Calculated properties

Compound & Symmetry & Case & Theory & Result \\
\hline
Sn$_{2}$GeS$_{2}$Se$_{4}$ & C2/m & substitutional Bi impurity at the Sn site, 1 out of 6 & HSE06+D3(BJ) & computed largest E$_{g}$ near the Fermi energy 0.329 eV; computed gap between the highest occupied and lowest unoccupied levels 0.000 eV \\
PdCu$_{2}$Al & F$\bar{4}$3m & (110) facet, t$_{film}$ = 4.2 Å & DFT-PBEsol & near-Fermi-level density of states (DOS, window half-width ≈ 0.2 eV) 0.379 states/eV per atom \\